DFT results

We ran r²SCAN+rVV10 on a vacuum-separated ZrO2 (110) slab containing 8 cation layers and constructed from the monoclinic structure (space group P21/c) (with 3 HCl taken up on each face per 39 Å² cell) (remark: not checked against measurements) and found that its cation layer 1–2 spacing change vs. bulk (layer 1 at surface, avg. of both sides) is 6.9 %, its cation layer 2–3 spacing change vs. bulk (layer 1 at surface, avg. of both sides) is -3.4 %, its cation layer 3–4 spacing change vs. bulk (layer 1 at surface, avg. of both sides) is 3.5 % and its cation layer 4–5 spacing change vs. bulk (layer 1 at surface, avg. of both sides) is -1.7 %.